First-principles data

r2SCAN+rVV10 run on La3AsN in C2/m finished: volume per atom = 27.8 A^3/atom
DFT-r2SCAN run on Cu4AuZn in P6/mmm finished: copper 3d occupation number per atom = 9.8, centroid of the occupied Cu 3d PDOS (E_F = 0) = -2.95 eV, gold 5d occupation number per atom = 9.7, centroid of the occupied Au 5d PDOS (E_F = 0) = -5.23 eV, zinc 3d occupation number per atom = 10, centroid of the occupied Zn 3d PDOS (E_F = 0) = -7.64 eV
DFT-r2SCAN run on ZrPd2Pt in P4/mmm finished: first-neighbor distance r(Pd–Pd) = 2.82 Å, first-neighbor distance r(Zr–Pt) = 2.82 Å
r2SCAN+rVV10 run on Cs2CaPuCl6 in Fm-3m finished: Pu atomic magnetic moment μ(Pu) = 5.40 Bohr magnetons
r2SCAN+U run on Y8Cu7MgO20 in P1 finished: volume per atom = 13.1 A^3/atom
r2SCAN+U run on Cr2SnTeO8 in Cmmm finished: shear modulus G = 113 GPa, E-modulus = 289 GPa, Poisson's ratio ν = 0.28, density = 6.09 g/cm³, incompressibility K = 212 GPa, universal anisotropy = 1.5
r2SCAN+U run on RbPbNpCl6 in P-31c finished: computed min. direct gap = 2.84 eV, computed band gap with SOC = 2.25 eV
r2SCAN with spin–orbit coupling run on Ta2MoFe in P4/mmm finished: iron orbital moment m_orb for S ∥ c = 0.050 Bohr magnetons, Fe orbital moment for magnetization along the a axis = 0.044 Bohr magnetons